At the r2SCAN+rVV10 shifted to the HSE06 gap level, C16H12CoN2O6 (P21/c) shows a refractive index at 589 nm (at 24° from c) of 1.51, a refractive index at 589 nm (along b) of 1.77 and a refractive index at 589 nm (at 29° from a) of 2.02. At the r2SCAN meta-GGA level, Mg2Au4Zn (C2/m) shows a states at the Fermi level of 0.33 per eV per atom. Experimentally, Mn23C6 (Fm-3m) has a density of 7.53 g/cm³ (X-ray density). At the r2SCAN meta-GGA level, Mn23C6 (Fm-3m) shows a shear modulus of 107 GPa, a Young's modulus of 261 GPa, a Poisson ratio of 0.22, a density of 7.34 g/cm³, a hydrostatic bulk modulus of 156 GPa and a universal anisotropy index of 0.00. At the r2SCAN+rVV10 shifted to the HSE06 gap level, C10H20Br2GeS4 (P2/c) shows an onset of direct absorption at 1 per μm of 4.23 eV, a calculated onset above band gap of 0.55 eV, an onset of direct absorption at 10 per μm of 4.39 eV, a direct absorption at 589 nm of 0.00 per μm and an efficiency of an ideal solar cell 0.5 μm thick by direct absorption of 0.0 %. According to r2SCAN meta-GGA, Ba2Mn2Sb2O (P63/mmc) has a mean spins with what they induce (Mn) of 4.82 μB. At the r2SCAN meta-GGA level, Mn23B6 (Fm-3m) shows an energy of formation of -0.15 eV per atom. According to r2SCAN+U, ZnNiTiO(PO4)2 (Pnma) has a quadrupole coupling size (Ni) of 11.8 MHz, a highest NQR line (Ni) of 6.46 MHz, a field gradient Vzz (Ti) of -2.11 ×10²¹ V/m², a field gradient's asymmetry (Ti) of 0.20, a quadrupole coupling size (Ti) of 12.6 MHz and a highest NQR line (Ti) of 2.69 MHz. At the r2SCAN meta-GGA level, the 121Sb Mössbauer spectrum of Ce2SbON (I-4m2) shows an isomer shift against InSb (Sb) of 0.25 mm/s, a quadrupole coupling (Sb) of 4.27 mm/s, a field gradient Vzz (Sb) of -9.75 ×10²¹ V/m² and a field gradient's asymmetry (Sb) of 0.00. At the r2SCAN+rVV10 level, BaTeCl6 (C2/m) shows an electron density of states mass of 1.1 m_e, an effective density of conduction states at 300 K of 3e+19 per cm³, a distance to the next conduction band of 0.14 eV, a hole mass of 0.52 m_e, a hole density of states mass of 0.81 m_e and an effective density of valence states at 300 K of 1.8e+19 per cm³. At the r2SCAN meta-GGA level, Sr2MgN2 (Ibam) shows a distance to the next valence band of 0.51 eV. According to r2SCAN meta-GGA, Fe7Co4Ga (P-1) has a mean Bader charge (Fe) of 0.12 e, a mean Bader charge (Co) of -0.19 e and a mean Bader charge (Ga) of -0.06 e. At the r2SCAN shifted to the HSE06 gap level, LiSrGaP2 (C2/m) shows a refractive index at long wavelengths of 2.91, an electronic permittivity of 8.45, a refractive index at 589 nm of 3.28, a birefringence at long wavelengths of 0.149, a birefringence at 589 nm of 0.358 and an onset of direct absorption at 1 per μm of 1.61 eV. At the r2SCAN meta-GGA level, ZrNi2Sn2 (P4/nmm) shows a mean Bader charge (Zr) of 1.57 e, a mean Bader charge (Ni) of -0.69 e and a mean Bader charge (Sn) of -0.09 e. According to r2SCAN+rVV10, Ag2HfI8 (C2/m) has a volume of 40.3 Å³ per atom. At the r2SCAN meta-GGA level, BaSi(PO4)2 (C2/m) shows an electrons per atom (filled shells, Ba 5p) of 6.0, a band centre from the valence band top (filled shells, Ba 5p) of -10.21 eV, an electrons per atom (filled shells, Si 3p) of 1.0, a band centre from the valence band top (filled shells, Si 3p) of -7.27 eV, an electrons per atom (filled shells, P 3p) of 1.1 and a band centre from the valence band top (filled shells, P 3p) of -5.50 eV. According to r2SCAN meta-GGA, Sc4SbS3 (P63/mmc) has a states at the Fermi level per eV per atom of its element (Sc 3d) of 0.94, a states at the Fermi level per eV per atom of its element (Sb 5s) of 0.006, a states at the Fermi level per eV per atom of its element (Sb 5p) of 0.14 and a states at the Fermi level per eV per atom of its element (S 3p) of 0.067. At the r2SCAN+U level, K2NaPuO5 (Immm) shows a nearest neighbours (Pu–O) of 1.93 Å, a nearest neighbours (K–O) of 2.63 Å and a nearest neighbours (Na–O) of 2.93 Å. According to r2SCAN meta-GGA, Ta (Pm-3n) has a wavelength (dip in reflectance) of 440 nm and a reflectance (dip in reflectance) of 51 %. According to r2SCAN+rVV10 shifted to the HSE06 gap, C18H14Cl2N2Pd (C2/c) has a refractive index at long wavelengths of 1.91, an electronic permittivity of 3.66, a refractive index at 589 nm of 1.98, a birefringence at long wavelengths of 0.306, a birefringence at 589 nm of 0.345 and a Abbe number of 17. According to r2SCAN meta-GGA, lanthanum dialuminide (P63/mmc) has a mean Bader basin volume (La) of 23.6 Å³ and a mean Bader basin volume (Al) of 22.0 Å³. At the r2SCAN+rVV10 level, NiPtTe2 (P3m1) shows a states at the Fermi level per eV per atom of its element (Ni 3d) of 0.54, a states at the Fermi level per eV per atom of its element (Pt 5d) of 0.51, a states at the Fermi level per eV per atom of its element (Te 5s) of 0.024 and a states at the Fermi level per eV per atom of its element (Te 5p) of 0.56. At the r2SCAN meta-GGA level, ordered Zr1.5Ti0.5Zn (Cmmm) shows a mean Bader basin volume (Zr) of 18.7 Å³, a mean Bader basin volume (Ti) of 16.4 Å³ and a mean Bader basin volume (Zn) of 21.4 Å³. At the r2SCAN meta-GGA level, HfMnPt2 (P4/mmm) shows an interband ε2 (3 eV) of 16 and an interband ε2 (5 eV) of 11. According to r2SCAN+rVV10, Y6SbAs2Se3 (C2/m) has a states at the Fermi level per eV per atom of its element (Y 4d) of 0.56, a states at the Fermi level per eV per atom of its element (Sb 5s) of 0.005, a states at the Fermi level per eV per atom of its element (Sb 5p) of 0.12, a states at the Fermi level per eV per atom of its element (As 4s) of 0.003, a states at the Fermi level per eV per atom of its element (As 4p) of 0.061 and a states at the Fermi level per eV per atom of its element (Se 4p) of 0.072.